Simulation summary

Ti₂MnFe in Fm3̄m, No. 225
functional: DFT (PBEsol)
density of states within about 0.2 eV of the Fermi level: 0.746 states/eV per atom
mean Fermi velocity: 3.760 10⁵ m/s
spin polarisation near the Fermi level: -26.71 %
largest spin moment on one atom: 0.417 μB

Co₄NiAl₅ in P4/mmm, No. 123, (110) facet, film thickness 8.0 Å
functional: SG4
work function: 4.82 eV

B2NP in Pmn21, (100) surface, 12.9 Å film
functional: HSE06 hybrid DFT
computed smallest direct gap: 2.181 eV

Nb₄CoRh₃ in Fmm2, No. 42
functional: r2SCAN meta-GGA
remark: doubtful: the cell and its end members may not have kept one structure
energy of mixing from NbRh and NbCo in the Pmma structure: 25.41 meV/atom

YCu₄P₂ in P4₂/mnm, No. 136, neutral P antisite on the Cu site (P_Cu), 28-atom simulation cell
functional: N12
density of states within about 0.4 eV of the Fermi level: 0.249 states/eV per atom

TlIn7Te4 in Cm
functional: r2SCAN meta-GGA
remark: doubtful: it includes the strain energy of another functional's geometry
energy of mixing from In2Te and Tl2Te in the P63/mmc structure: 3.385 meV/atom

MoCo₅ in P6̄2m, No. 189
functional: vdW-DF2
density of states within about 0.2 eV of the Fermi level: 1.183 states/eV per atom
spin polarisation near the Fermi level: -19.48 %
largest spin moment on one atom: 0.860 μB

UBiTe in P4/nmm, (100) surface, 4.3 Å film
functional: DFT (PBEsol)
work function: 4.29 eV

Ge₂SiC in R3m, No. 160
functional: r2SCAN meta-GGA
density of states within about 0.4 eV of the Fermi level: 0.121 states/eV per atom

MgCu₂SiS₄ in I4̄2m, No. 121, (100) facet, film thickness 5.4 Å
functional: r2SCAN meta-GGA
ionization energy: 5.60 eV

RhCo₃PtAg in Cm, No. 8, In dopant on an Ag site (In_Ag), 1 out of 6
functional: DFT (PBEsol)
remark: doubtful
net spin moment of the cell: 37.55 μB

Sr2Cu4Ga3Sn in P-4m2, Pd substituting for Cu (site 3 of 3), 25% Pd
functional: r2SCAN meta-GGA
density of states within about 0.4 eV of the Fermi level: 0.439 states/eV per atom

CsInBr₃ in R3̄, No. 148, (101̄0) facet, film thickness 9.4 Å
functional: HISS
ionization energy: 6.12 eV

AlPTe₂Se₂ in P1, No. 1
functional: DFT-LDA
remark: doubtful: it relaxed to a cell whose proportions differ from the given one's by over 8%
hole mass (harmonic mean over directions): 0.332 m_e

Ba3SrO4 in Cmmm
functional: TASK
computed band gap: 3.44 eV

Ti₂InN in R3m, No. 160, neutral H interstitial defect (Hᵢ), 28-atom simulation cell
functional: r2SCAN+SOC
density of states within about 0.4 eV of the Fermi level: 0.478 states/eV per atom

ScMn₂Al₅ in I4/mmm, No. 139
functional: r2SCAN meta-GGA
formation energy: -0.40 eV/atom

HfPt₂O₆ in P3̄1m, No. 162
functional: r2SCAN meta-GGA
formation energy: -1.61 eV/atom

MgRh₂Bi₄ in R3̄m, No. 166
functional: MACE-MPA-0 (machine-learned potential)
elastic constant C44: 28.48 GPa
Poisson's ratio (Hill average): 0.314
longitudinal speed of sound in a polycrystal: 2.763 km/s
transverse speed of sound in a polycrystal: 1.439 km/s
elastic Debye temperature: 163.7 K

NbRuPt2 in P4/mmm
functional: r2SCAN+SOC
density of states within about 0.4 eV of the Fermi level: 0.556 states/eV per atom

TlSnBr₃ in R3c, No. 161, Hg dopant on a Tl site (Hg_Tl), 1 out of 6
functional: DFT (PBEsol)
lattice constant a: 7.896 Å
lattice constant c: 19.64 Å
mean distance from the doped site to its 6 nearest neighbours: 3.695 Å
change in volume per atom: -2.257 %

Ca₂GeO₄ in Fddd, No. 70, Sb dopant on a Ge site (Sb_Ge), 1 out of 6
functional: AM05
net spin moment of the cell: 0.974 μB
largest spin moment on one atom: 0.212 μB

Ti₂CuH₂ in I4/mmm, No. 139
functional: optB88-vdW
density of states within about 0.2 eV of the Fermi level: 0.670 states/eV per atom

RhCoZnAl in F-43m, (110) surface, 4.1 Å film
functional: PBEsol+SOC
work function: 4.63 eV